DFT results

The In_Hf–V_O center in m-HfO2 (on the O site with 3 Hf neighbours at a mean 2.08 Å, net spin 0 μB at charge -1 and 1 μB at charge -2) was studied in HISS (remark: the host also self-traps holes; such values missed their lab check), where its emission FWHM at 0 K for hole capture in charge state -2 equals 0.50 eV. Within DD-r²SCAN, the Se_N defect in beta-Si3N4 in P6_3/m, no. 176 (on the N site with 3 Si neighbours at a mean 1.73 Å, net spin 1 μB at charge 0 and 0 μB at charge -1) (remark: one charge is never the lowest (negative U); such values missed their lab check) is found to have an emission linewidth at 0 K for electron capture by the 0 charge state of 0.66 eV and an emission FWHM at 0 K for hole capture in charge state -1 of 0.63 eV. Within HSE06 hybrid DFT, the Hg_Si defect in quartz (SiO2) in P3_221, no. 154 (net spin 1 μB at charge -1 and 0 μB at charge -2, in a metastable form at charge -1) (remark: such values missed their lab check) is found to have an emission linewidth at 0 K for electron capture by the -1 charge state of 0.53 eV and an emission FWHM at 0 K for hole capture in charge state -2 of 0.52 eV. The Pt_Ga defect in GaN (net spin 3 μB at charge 0 and 2 μB at charge -1) was studied in DD-r²SCAN (remark: such values missed their lab check), where its emission FWHM at 0 K for hole capture in charge state -1 equals 0.35 eV. Bi on Si's site next to a vacancy of Si in diamond cubic Si in Fd-3m (net spin 2 μB at charge +1 and 1 μB at charge 0) was studied in r2SCAN meta-GGA (remark: the spin is unsure; may be a broken-symmetry spin state; such values missed their lab check), where its emission linewidth at 0 K for electron capture by the +1 charge state equals 0.04 eV. Within DD-r²SCAN, the Pd_Si defect in 4H-SiC (on the hexagonal site of Si, net spin 2 μB at charge 0 and 3 μB at charge -1) (remark: such values missed their lab check) is found to have an emission linewidth at 0 K for electron capture by the 0 charge state of 0.37 eV and an emission FWHM at 0 K for hole capture in charge state -1 of 0.35 eV.